First-principles data

- SnPbSSe(112̄0) slab (R3m), 6.3 Å film: DFT (PBE) electron affinity 3.89 eV